r2SCAN on HSE06 geometries predicts that the Al_Hf–N_O complex in polar orthorhombic HfO2 in Pca2_1 (charge +1, spin 1/2, on the O site with 3 Hf at a mean 2.10 Å, about C1 symmetry, nucleus: O with 3 Hf at 2.03 to 2.13 Å, 2.59 Å from the atom with the most spin) (remark: the electron may be partly the host's own; in a test radical the isotropic part was over 25% off the all-electron value) has an isotropic ¹⁷O hyperfine constant A_iso of -11.8 MHz and a ¹⁷O anisotropic hfi parameter (A∥ − a)/2 of -5.97 MHz.